First-principles data

NiPd5InSn (Amm2) / OFR2 (remark: doubtful: it includes the strain energy of another functional's geometry) / mixing energy relative to Ni6InSn and Pd6InSn in the P-6m2 structure: 25.03 meV per atom